When aluminum oxychloride (AlOCl) [Pmmn] is calculated with PET-OMAD-S+D3(BJ) (machine-learned potential), the shear modulus (Hill average) is 43.30 GPa, the Young's modulus (Hill average) is 104.0 GPa and the Poisson's ratio (Hill average) is 0.201.